amorphous HfO<sub>2</sub> film with TiN(001) top and bottom electrodes and 5.2 × 10¹⁴ cm⁻² of extra oxygen, Hf atom (bonded to 5 O at 1.88 to 2.15 Å; bonded to the added O; 3.4 Å into the amorphous HfO2 from the electrode's outer plane) at interstitial O (4.3 Å into the amorphous HfO2 from the electrode's outer plane) in a stack by PBEsol ΔSCF on r2SCAN geometries (remark: atoms' shifts narrowly missed their lab check; one small model of the interface; the stack has a lower, rebuilt form; includes a wider rearrangement of the stack; atoms move off their sites; the shift's zero is unsure by a few tenths of an eV; the frozen core made Hf's shifts 21% too large in test molecules) -> Hf 4f XPS peak shift toward higher binding energy relative to the mean line of defect-free a-HfO<sub>2</sub> at 3–5.5 Å from the metal -0.56 eV, initial-state contribution to the Hf 4f core-level shift relative to the average line 3 to 5.5 Å from the metal in defect-free amorphous HfO<sub>2</sub> -0.68 eV, Hf 4f core-level shift due to final-state effects, taking as reference the mean line 3 to 5.5 Å from the metal in the defect-free amorphous HfO<sub>2</sub> layer 0.12 eV
monoclinic HfO2 in P21/c, C on O's site next to S on O's site, charge 0, on the O site with 3 Hf at 2.04 to 2.14 Å and the O site with 4 Hf at 2.14 to 2.25 Å, atom: Hf with 5 O at 2.05 to 2.33 Å, 1 C at 2.18 Å and 1 S at 2.55 Å, 2.2 Å from the defect by PBEsol ΔSCF on r2SCAN geometries (remark: such values missed their lab check, which had only other elements; the frozen core may make Hf's shifts 10 to 20% too large) -> Hf 4f core-level binding energy shift from the defect-free crystal -0.67 eV
monolayer WS<sub>2</sub> capped with amorphous HfO<sub>2</sub>, Hf atom (bonded to 6 O at 1.96 to 2.17 Å; 5.2 Å into the amorphous HfO2 from the interface) in a stack by r2SCAN ΔSCF on HSE06+D3(BJ) geometries (remark: atoms' shifts narrowly missed their lab check; one small model of the interface; the frozen core made Hf's shifts 21% too large in test molecules) -> Hf 4f XPS peak shift towards higher binding energy from the average position inside the amorphous HfO<sub>2</sub> -0.31 eV
ordered Hf<sub>0.5</sub>Zr<sub>0.5</sub>O<sub>2</sub> in Pc, Mg-vacancy pair (MgHf–VO), polar orthorhombic phase, Hf and Zr in alternate (001) planes, charge -2, on the O site with 2 Hf at 2.13 to 2.25 Å and 2 Zr at 2.13 to 2.26 Å, atom: Hf with 6 O at 2.06 to 2.21 Å, 2.1 Å from the defect by r2SCAN ΔSCF (remark: such values missed their lab check, which had only other elements; the frozen core may make Hf's shifts 10 to 20% too large) -> Hf 4f core-level binding energy shift from the defect-free crystal -1.21 eV, initial-state contribution to the Hf 4f core-level shift relative to the perfect crystal -0.75 eV, final-state relaxation contribution to the Hf 4f BE shift from the perfect-lattice value -0.46 eV
HfSiO4 in I41/amd, interstitial H next to interstitial H, charge -2, atom: Hf with 8 O at 2.10 to 2.33 Å, 2.9 Å from the defect by PBEsol ΔSCF on r2SCAN geometries (remark: such values missed their lab check, which had only other elements; the frozen core may make Hf's shifts 10 to 20% too large) -> Hf 4f core-level binding energy shift from the defect-free crystal -0.92 eV
a-HfO<sub>2</sub>-coated a-In<sub>2</sub>O<sub>3</sub>, Hf atom (bonded to 5 O at 1.97 to 2.46 Å and 1 N at 2.05 Å; bonded to the added N; 0.9 Å into the amorphous HfO2 from the interface) at an O vacancy with added NH (charge +4; 1.3 Å into the amorphous In2O3 from the interface) in a stack by r2SCAN ΔSCF on HSE06 geometries (remark: atoms' shifts narrowly missed their lab check; one small model of the interface; includes a wider rearrangement of the stack; atoms move off their sites; the passivant doesn't stay bonded at the defect; the frozen core made Hf's shifts 21% too large in test molecules) -> ΔBE(Hf 4f) vs. the interior mean of defect-free amorphous HfO<sub>2</sub> 0.30 eV
HfO<sub>2</sub>-covered, gallium-terminated GaAs(001), Hf atom (bonded to 6 O at 2.02 to 2.19 Å; 6.1 Å into the amorphous HfO2 from the interface) in a stack by r2SCAN ΔSCF on HSE06 geometries (remark: atoms' shifts narrowly missed their lab check; one small model of the interface; the frozen core made Hf's shifts 21% too large in test molecules) -> Hf 4f XPS peak shift towards higher binding energy from the average position inside the amorphous HfO<sub>2</sub> -0.04 eV
amorphous HfO2 on amorphous InGaZn4O7, Hf atom (bonded to 6 O at 1.95 to 2.43 Å; 5.9 Å into the amorphous HfO2 from the interface) in a stack by PBEsol ΔSCF on HSE06 geometries (remark: atoms' shifts narrowly missed their lab check; one small model of the interface; the frozen core made Hf's shifts 21% too large in test molecules) -> Hf 4f XPS peak shift towards higher binding energy from the average position inside the amorphous HfO<sub>2</sub> 0.28 eV, initial-state component of the hafnium 4f chemical shift from the mean peak position inside the amorphous HfO<sub>2</sub> 0.27 eV, total minus initial-state Hf 4f core-level shift (both relative to the mean line inside the amorphous HfO<sub>2</sub>) 0.01 eV
bixbyite In<sub>2</sub>O<sub>3</sub>, Hf-O pair (Hf<sub>In</sub>–O<sub>i</sub>), charge +1, on the In site with 6 O at 2.13 to 2.23 Å, atom: Hf with 7 O at 2.08 to 2.19 Å, part of the defect by PBEsol ΔSCF on r2SCAN geometries (remark: such values missed their lab check, which had only other elements; the frozen core may make Hf's shifts 10 to 20% too large) -> Hf 4f core-level binding energy shift relative to substitutional Hf on the In site in charge state +1 -0.17 eV
a-Hf<sub>0.5</sub>Zr<sub>0.5</sub>O<sub>2</sub>-coated a-SiO<sub>2</sub>, Hf atom (bonded to 6 O at 1.95 to 2.18 Å; 0.2 Å into the amorphous Hf0.5Zr0.5O2 from the interface) in a stack by HSE06 ΔSCF (remark: atoms' shifts narrowly missed their lab check; one small model of the interface; the frozen core made Hf's shifts 21% too large in test molecules) -> Hf 4f XPS peak shift towards higher binding energy from the average position inside the amorphous Hf<sub>0.5</sub>Zr<sub>0.5</sub>O<sub>2</sub> -0.09 eV
a-HfO<sub>2</sub>-coated a-Al<sub>2</sub>O<sub>3</sub>, Hf atom (bonded to 6 O at 1.97 to 2.49 Å; 3.8 Å from the defect's centre; 0.5 Å into the amorphous HfO2 from the interface) at an O vacancy (charge 0; 4.1 Å into the amorphous HfO2 from the interface) in a stack by PBEsol ΔSCF on HSE06 geometries (remark: atoms' shifts narrowly missed their lab check; one small model of the interface; the frozen core made Hf's shifts 21% too large in test molecules) -> change in the same atom's Hf 4f binding energy on introducing the defect -0.56 eV, initial-state part of the defect-induced Hf 4f BE shift (same atom, with vs. without the defect) 0.02 eV, final-state relaxation contribution to the Hf 4f BE shift vs. the same atom with no defect -0.58 eV
HfO<sub>2</sub> on Si(110) with an interfacial SiO<sub>2</sub> layer, Hf atom (bonded to 6 O at 1.96 to 2.17 Å; 1.4 Å into the amorphous HfO2 from the SiO2/HfO2 interface nearest the channel's lower face) in a stack by r2SCAN ΔSCF on HSE06 geometries (remark: atoms' shifts narrowly missed their lab check; one small model of the interface; a final state kept from drawing electrons into an empty level; the frozen core made Hf's shifts 21% too large in test molecules) -> Hf 4f XPS peak shift towards higher binding energy from the average position inside the amorphous HfO<sub>2</sub> 0.06 eV